With r²SCAN+rVV10, we obtain for SiI4 on an initially clean (100) surface of TiN (coverage 0.86 per nm², intact) (remark: partly dissociated, with a bond stretched by over 18%; at best metastable, as a reacted form is lower in r2SCAN+rVV10) a deformation energy of the surface of 1.11 eV, a molecular deformation energy on adsorption of 4.37 eV, an interaction energy of the deformed adsorbate and surface of -9.04 eV, a ΔE_c,nl on adsorption (nonlocal dispersion term) of -0.90 eV, an adsorption ΔZPE of -0.03 eV and a largest harmonic wavenumber of the adsorbed species of 333 1/cm.
With rev-vdW-DF2, we obtain for MoO2I2 adsorbed on Si-terminated hexagonal MoSi2(10-11) (remark: this method missed its lab check on binding energies) an adsorption Gibbs free energy ΔG_ads(T, p) at T = 200 °C and p = 10 Pa, harmonic approximation of -2.13 eV, an adsorption Gibbs free energy ΔG_ads(T, p) at T = 300 °C and p = 10 Pa, harmonic approximation of -1.83 eV and an adsorption Gibbs free energy ΔG_ads(T, p) at T = 400 °C and p = 10 Pa, harmonic approximation of -1.53 eV.
Calculations on an O atom (bonded to 4 Zn at 1.90 to 2.02 Å) in a-In–Ga–Zn–O with cation ratio In:Ga:Zn = 5:1:6 (defect-free, quenched sample 2) with r2SCAN meta-GGA (remark: such values missed their lab check; a learned potential made the glass) yield a ¹⁷O quadrupolar coupling constant C_Q of -1.72 MHz and an electric-field-gradient (EFG) asymmetry η of 0.53.
Calculations on the reaction O-[C3H9Si]* + MoO2Cl2 → O-MoOCl2(O[C3H9Si])* at a full inhibitor layer of (dimethylamino)trimethylsilane (bound by SiMe3(NMe2) + H* → SiC3H9* + C2H7N; 3.4 per nm²), less one molecule per cell, on Si(100)-(2×1), with one OH and one H on each dimer, and every OH on the same side of the row (1.18 nm² cell, gas at 10 Pa) with transition-state theory on HSE06-D3(BJ)//r²SCAN+rVV10 (remark: not checked against measurements; with estimated vibrations) yield a decadic logarithm of the rate coefficient in s⁻¹ for reaction out of the adsorbed state at 400 °C of -0.3.
With r²SCAN+rVV10, we obtain for an inhibitor layer of (dimethylamino)trimethylsilane (bound by SiMe3(NMe2) + H* → SiC3H9* + C2H7N) on a-HfO2 (6.7 OH/nm²) (1.19 nm² cell, 0.8 molecules per nm²) (remark: one patch of a glass that a learned potential made; sensitive to the site) an E_HOMO − E_vac of the slab of -5.69 eV and a conduction band minimum of the slab relative to vacuum of -1.41 eV.
Calculations on an In atom (with a share of the trapped electrons; neighbours O at 2.13, 2.13 and 2.14 Å; nearest metal In at 2.76 Å; 3.46 Å from the defect) at interstitial H (charge -1; as a hydroxyl; nearest metals Zn at 2.4 Å, Zn at 2.4 Å, Ga at 3.1 Å, In at 3.4 Å and Ga at 3.4 Å) in a-In–Ga–Zn–O with cation ratio In:Ga:Zn = 1:1:4 with r2SCAN meta-GGA (remark: such values missed their lab check, which had only other elements; a learned potential made the glass; metals trap two of the electrons, and in HSE06 such forms are almost never as stable as charge +1) yield a ¹¹⁵In nuclear quadrupole coupling constant (C_Q) of -360 MHz and an electric-field-gradient (EFG) asymmetry η of 0.38.
With r²SCAN+rVV10, we obtain for a pseudomorphic Co overlayer on Pt(111) (remark: this method missed its lab check on wetting; the slab's magnetism may be an artefact; the reference is hcp Co, though this method puts fcc lower) a differential formation energy per atom of monolayer 1, unstrained bulk metal reference (wetting if negative) of 0.25 eV, a per-atom energy of added monolayer 2 with the unstrained bulk metal as zero of 0.07 eV, a per-atom energy of added monolayer 3 with the unstrained bulk metal as zero of 0.23 eV and a formation energy of the first monolayer per unit area, from the bulk metal and the bare substrate of 0.60 J/m2.
Calculations on disorder due to antisite defects in AlCu in C2/m (long-range order parameter 0.50, where 1 is ordered and 0 random) with r²SCAN on PBEsol geometries (remark: not fully relaxed) yield an approximate percentage of the projected density of states at E_F on Al atoms of 27 % and an approximate percentage of the projected density of states at E_F on Cu atoms of 73 %.
Calculations on gaseous LaBr (name: lanthanum monobromide) with ωB97X-D3(BJ) (remark: a ground state's spin is unsure) yield a r(La-Br) of 2.662 Å.
Calculations on a two-atom system of uncharged Cs and Ir in free space (lowest electronic state found, relative to the separate atoms) with scalar-relativistic PBE0 (remark: not checked against measurements) yield a V(r = 0.4 Å) of 8886.6 eV, a V(r = 0.45 Å) of 6189.6 eV, a V(r = 0.5 Å) of 4467.4 eV, a V(r = 0.6 Å) of 2486.2 eV, a V(r = 0.7 Å) of 1435.1 eV and a V(r = 0.8 Å) of 858.5 eV.
With scalar-relativistic r²SCAN, we obtain for a pair of neutral Br atoms in vacuum (lowest electronic state found, spin-unrestricted) an expectation value of the S² operator with the atoms 1.3 Å apart of 0.00, an expectation value of the S² operator with the atoms 1.4 Å apart of 0.00, an expectation value of the S² operator with the atoms 1.5 Å apart of 0.00, an expectation value of the S² operator with the atoms 1.6 Å apart of 0.00, an expectation value of the S² operator with the atoms 1.8 Å apart of 0.00 and an expectation value of the S² operator with the atoms 2 Å apart of 0.00.
With PW6B95-D3(BJ)//ωB97X-D3(BJ), we obtain for the insertion WOF4(g) + SiH2(g) → WO(SiH2F)F3(g) (remark: the same calculation in ωB97M-V missed its lab check on transition metals' reaction enthalpies) a 298 K reaction enthalpy of -226.2 kJ/mol.
Calculations on *AlH2 → *AlH + *H on the Al/Rh-terminated RhAl(110) facet with optB88-vdW//rev-vdW-DF2 (remark: this method puts whole depositions too far uphill) yield an energy of reaction with all species adsorbed separately of -0.05 eV.
Calculations on an H atom (neighbours Zn at 1.61 Å (which has 2 O), Ga at 1.96 Å (5 O); nearest O at 2.52 and 2.57 Å) at an O vacancy holding two H (charge 0; as two H on metals; the missing O was bonded to 1 Ga and 3 Zn; nearest metals Zn at 1.7 Å, Zn at 1.9 Å, Zn at 1.9 Å, Ga at 2.4 Å and In at 3.5 Å) in a-In–Ga–Zn–O with cation ratio In:Ga:Zn = 1:2:1 with HSE06 on r²SCAN geometries (remark: such values missed their lab check, which had only other elements; a learned potential made the glass; includes a lasting rearrangement of the glass) yield a ²H quadrupole coupling C_Q (eQV_zz/h) of 0.061 MHz and an electric-field-gradient (EFG) asymmetry η of 0.20.
Calculations on the gas-phase dipolar dissociation e⁻ + AgI → Ag⁺ + I⁻ + e⁻ with ωB97M-V//ωB97X-D3(BJ) (remark: not checked against measurements) yield a thermochemical reaction threshold ΔE(0 K) of 6.80 eV.
With r2SCAN meta-GGA, we obtain for a regular Si-Si bond with added 2 H near the interface of SiO2 on Si(001) (model 2) (1.9 Å into the Si from interface 1) (remark: one site in one model; the defect moves or rebonds away from this site; not checked against measurements) a binding energy (positive if bound) relative to 2 separate atoms of interstitial H 7.0 Å into the Si (Fermi level at the VBM of Si) of 2.16 eV, a binding energy (positive if bound) relative to 2 separate atoms of interstitial H 7.0 Å into the Si (Fermi level at mid-gap of Si) of 2.92 eV and a binding energy (positive if bound) relative to 2 separate atoms of interstitial H 7.0 Å into the Si (Fermi level at the CBM of Si) of 2.82 eV.
With B3LYP-D4/C-PCM, we obtain for the third transition state in the aqueous cleavage of the Si-O bond of SiF2-O in the ring SiF2O(SiH2O)4 (a cluster model of SiO2) by H3PO4 (3 further explicit waters, etchant at 1 mol/L, associative path; at this point: Si-O breaks) a Si-O bond distance (bond to the leaving group) of 2.347 Å and an abs(ν_imag) of 135 1/cm.
With r2SCAN meta-GGA, we obtain for Cu substituting for Al at the Σ5 (310)[001] symmetric tilt grain boundary in L1_2-Al3Sc (substituting for Al 1.9 Å from the boundary plane, one solute atom per 1.06 nm²) (remark: not checked against measurements) a segregation energy E_seg (zero: solute substituting in bulk Al3Sc, negative: bound) of -0.32 eV.
Calculations on the gas-phase dissociation MoEtCl4 → MoCl4 + C2H5 with PBE0-D3(BJ)//ωB97X-D3(BJ) (remark: not checked against measurements) yield a dissociation energy at 0 K of 0.90 eV.
Calculations on a Cl atom (bonded to Si; accepting an H bond from O; one of 2 alike) of intact adsorbed SiCl2 on α-cristobalite SiO2(101) with 4.9 single silanols per nm² (coverage 0.61 per nm²) with PBEsol ΔSCF on r²SCAN+rVV10 geometries (remark: its lab check passed, but had no case like this; at best metastable, as a reacted form is lower) yield a Cl 2p3/2 binding energy (referenced to the vacuum level of the adsorbate-free surface, calibrated to one measured line) of 204.72 eV.
Calculations on the breakup of the free negative ion Mg(CF3)Cl⁻ into Mg(CF3)⁻ and Cl fragments with ωB97M-V//ωB97X-D3(BJ) (remark: not checked against measurements) yield an energy change on dissociation at 0 K of 4.29 eV.
With RPBE//rev-vdW-DF2, we obtain for the reaction Mo(N(CH3)2)2(NH)* → Mo(HN(CH3)2)(N(CH3)2)N* on Mo/N-terminated β-Mo2N(001) (remark: this method puts whole depositions too far uphill) an energy of reaction with all species adsorbed separately of -0.01 eV.
Calculations on polar orthorhombic (Pca2_1) ZrO2, La on 6.25% of cation sites, Ti on 3.12% of cation sites, compensating O vacancies on 1.56% of O sites (stress-free, one quasi-random Zr29La2TiO63 cell, single domain, axis 1 the long one and 3 along the polarization as counted from fluorite) with r²SCAN+rVV10 (remark: not checked against measurements) yield an e33 of -1.86 C/m², an e31 of -1.91 C/m², an e32 of -2.09 C/m², an e15 of -0.33 C/m² and an e24 of 0.70 C/m².
Calculations on Al4Zr3C6 in R-3m (r2SCAN structure) with r2SCAN meta-GGA yield a Fermi velocity averaged over the Fermi surface of 5.15 ×10⁵ m/s.
With rev-vdW-DF2 on r²SCAN+rVV10 geometries, we obtain for the reaction Mg-O + H2O → Mg-OH + H-O of one molecule with one Mg-O bond in non-crystalline MgSiO3 (at one 1.91 Å bond picked for a low transition state, with the attacked Mg bonded to 5 O, and the leaving O to 1 Si and 2 Mg at angles of 88° and 170° to the bond) (remark: the same calculation in r2SCAN+rVV10 missed its lab check on reaction energies; a learned potential made the glass; other bonds change too; the search is unsure in glasses with a metal; the attacked bond doesn't fully break) a reaction energy relative to the gas-phase molecule and the pristine glass (negative = exothermic) of -0.93 eV.
Calculations on the product complex of the gas-phase abstraction WH2Cp2 + Cl → WHCp2 + HCl (doublet) with ωB97X-D3(BJ) yield a W-H bond length (bond that breaks during the reaction) of 2.59 Å, a Mayer bond order (MBO) of the W–H bond cleaved during the reaction of 0.08, a Cl–H distance (bond formed in the reaction) of 1.32 Å and a Mayer bond order (MBO) of the Cl–H bond created during the reaction of 0.86.
Calculations on Be_{Al} in Al7InN8 in Cm (an ordered alloy, on the 4b site with 4 N neighbours at a mean 1.89 Å, with the pure elements as reservoirs) with r²SCAN with HSE06 band edges (remark: not checked against measurements) yield a defect formation enthalpy with the Fermi energy at midgap of 2.21 eV and a thermodynamically stable charge state at E_F = E_VBM + E_g/2 of -1 e.
Calculations on Ga-substituted wurtzite AlN (66.7% cation-site substitution) (stress-free, one quasi-random Ga32Al16N48 cell, single domain) with r²SCAN+rVV10 yield a clamped-ion term e33^(0) of -0.74 C/m², an internal-strain part of the piezoelectric stress constant e33 of 1.71 C/m² and a clamped-ion elastic stiffness constant c33 of 474 GPa.
Calculations on the (O_{i}–O_{i}) defect complex in alpha-aluminum(III) oxide in R-3c (charge 0, atom: O with 1 O at 1.38 Å and 2 Al at 1.75 to 1.80 Å, part of the defect) with PBEsol ΔSCF on r²SCAN geometries (remark: such values missed their lab check) yield an O 1s core-electron binding energy shift (ΔCEBE) relative to the pristine lattice of 1.55 eV.
With HSE06 hybrid DFT, we obtain for Os on Si's site in β-Si3N4 in P63/m (net spin 2 μB at charge +2 and 1 μB at charge +1) (remark: the spin is unsure) an ε(2+/+) − E_v of 0.17 eV and an E_c − ε(2+/+) of 5.59 eV.
With transition-state theory on r²SCAN+rVV10, we obtain for the reaction Mo(CO)5* + H2 → Mo(CO)5(H2) (which leaves the surface) on hydroxylated monoclinic ZrO2(-111), with 4.5 bridging OH per nm², carrying the product of Mo(CO)6 → Mo(CO)5* + CO (1.33 nm² cell, gas at 10 Pa) (remark: not checked against measurements) a lg(k_des/s⁻¹) for gaseous product desorption, T = 250 °C of 12.2 and a base-10 logarithm of the reactive sticking coefficient, 250 °C of -10.0.
Calculations on CsCl-type OsAl(110) carrying a lone N adsorbate in every surface cell (102 Å² surface cell) with r2SCAN meta-GGA (remark: not checked against measurements; the bare face reconstructs in this cell) yield a fraction of reflected electrons with conserved in-plane wavevector of 0.60 and an interband reflection fraction for electrons of 0.41.